DFT-r2SCAN predicts that the (001) surface plane of BaLa₃Y₂ScHfO₁₂ (space group #1) (remark: may be polar) has a surface energy γ of 1.22 J/m².
DFT-r2SCAN gives the (101̄) surface plane of Pt₁₂(BF₄)(PO₄)(SO₄)₁₀ (space group #3) a surface energy γ of 0.53 J/m².